{"compound": "Ba4In2O7", "space_group": "P21/c", "method": "DFT-r2SCAN", "net moment [μB/atom]": 0.00}
{"compound": "Mg2CdIn5", "space_group": "Pbam", "system": "(0 1 0) slab", "method": "DFT-r2SCAN", "work function [eV]": 3.90}
{"compound": "Cu2MgSiSe3S", "space_group": "Cm", "system": "(0 1 0) slab", "method": "r²SCAN+rVV10", "surface energy [J/m2]": 0.75}
{"compound": "CuAsSe", "space_group": "Pnma", "method": "Meep, on r²SCAN+rVV10", "wire-grid extinction ratio at 248 nm [dB]": 25.6, "wire-grid transmittance at 248 nm [%]": 47}
{"compound": "YTa3N6", "space_group": "P21/m", "method": "DFT-r2SCAN", "lattice thermal conductivity along a at 300 K by the Boltzmann equation in r2SCAN [W/(m K)]": 1.77, "lattice thermal conductivity along b at 300 K by the Boltzmann equation in r2SCAN [W/(m K)]": 4.78, "lattice thermal conductivity along c at 300 K by the Boltzmann equation in r2SCAN [W/(m K)]": 1.54, "free path beyond which half of the heat is carried at 300 K by the Boltzmann equation in r2SCAN [nm]": 3.0, "mean lattice thermal conductivity with one isotope of each element at 300 K by the Boltzmann equation in r2SCAN [W/(m K)]": 2.71, "share of the heat-carrying phonons' scattering that is by four-phonon collisions at 300 K by the Boltzmann equation in r2SCAN [%]": 13.7}
{"compound": "SrRh6B4", "space_group": "P6/mmm", "method": "DFT-r2SCAN", "share of the positive part of the expansion at 300 K that modes with a negative Grüneisen parameter cancel, by r2SCAN [%]": 0.00, "mean linear thermal expansion at 300 K in the full quasi-harmonic approximation by r2SCAN [10⁻⁶/K]": 8.2}
{"compound": "Fe15O16", "space_group": "P1", "method": "r²SCAN+U", "density [g/cm³]": 5.50, "energy above competing phases [meV/atom]": 59}
{"compound": "marcasite-type ruthenium diantimonide", "space_group": "Pnnm", "method": "DFT-HSE06", "lattice thermal conductivity in its best direction at 300 K by the Boltzmann equation in HSE06 [W/(m K)]": 30.46}
{"compound": "Ag2BeSiTe4", "space_group": "I-4", "system": "(1 1 0) slab", "method": "r²SCAN+rVV10", "surface energy [J/m2]": 0.56}
{"compound": "LiSiBO4", "space_group": "I-4", "method": "DFT-r2SCAN", "lattice thermal conductivity along a at 300 K by the Boltzmann equation in r2SCAN [W/(m K)]": 28.43, "lattice thermal conductivity along b at 300 K by the Boltzmann equation in r2SCAN [W/(m K)]": 28.43, "lattice thermal conductivity along c at 300 K by the Boltzmann equation in r2SCAN [W/(m K)]": 27.01, "free path beyond which half of the heat is carried at 300 K by the Boltzmann equation in r2SCAN [nm]": 43.4, "mean lattice thermal conductivity with one isotope of each element at 300 K by the Boltzmann equation in r2SCAN [W/(m K)]": 28.57, "share of the heat-carrying phonons' scattering that is by four-phonon collisions at 300 K by the Boltzmann equation in r2SCAN [%]": 5.8}
{"compound": "CdInSbTe", "space_group": "R3m", "method": "r²SCAN+rVV10 with the gap of HSE06, with independent particles", "film's extinction coefficient k at 365 nm": 1.46, "film's refractive index n at 365 nm": 3.27}
{"compound": "Zn2GeSe4", "space_group": "I-4", "method": "DFT-r2SCAN", "electronic permittivity by r2SCAN": 7.29}